DFT results

Ba2NiAgN [P4/mmm] / r²SCAN / plasma energy ħω_p: 3.29 eV / rms Fermi velocity ⟨v_F²⟩^(1/2): 4.85 ×10⁵ m/s / figure of merit ρ_0λ: 22.9 ×10⁻¹⁶ Ω m² / lowest plasma frequency ω_p: 2.86 eV / largest principal value of ω_p: 4.02 eV / electrical resistivity times electron mean free path (ρ·λ) for transport along the best axis: 14.5 ×10⁻¹⁶ Ω m²
YRhIrB2 [I-4m2] / r²SCAN / plasma energy ħω_p: 5.05 eV / rms Fermi velocity ⟨v_F²⟩^(1/2): 7.43 ×10⁵ m/s / figure of merit ρ_0λ: 14.8 ×10⁻¹⁶ Ω m² / lowest plasma frequency ω_p: 4.49 eV / largest principal value of ω_p: 6.01 eV / electrical resistivity times electron mean free path (ρ·λ) for transport along the best axis: 10.9 ×10⁻¹⁶ Ω m²